{"formula": "diamond-cubic Ge", "sg": "Fd-3m", "case": "interstitial Al, charge +1", "xc": "r2SCAN + T-matrix", "remark": "not checked against measurements", "minimum resonant phonon-scattering frequency, sharp or broad, from the phase shifts δ(ω) [THz]": 4.2}
{"formula": "non-crystalline In–Ga–Zn oxide with [In]:[Ga]:[Zn] = 1:4:1", "case": "O atom (bonded to 3 Ga; 3.40 Å from the defect) at an O vacancy holding one H (charge -1; as H on metal; the missing O was bonded to 3 Ga and 1 Zn; nearest metals Ga at 1.5 Å, Ga at 1.8 Å, Zn at 2.2 Å, Ga at 2.4 Å and Zn at 3.4 Å)", "xc": "HSE06 on r2SCAN geometries", "remark": "such values missed their lab check; a learned potential made the glass; it may ionize in a larger cell; metals trap two of the electrons, and in HSE06 such forms are almost never as stable as charge +1", "¹⁷O quadrupole coupling C_Q (eQV_zz/h) [MHz]": 5.13}